Computed values

Crystal, Space group, Functional, Calculated minimum vertical gap between the valence and conduction bands [eV]
Be₄NaP₃, R-3m, PBE, 1.84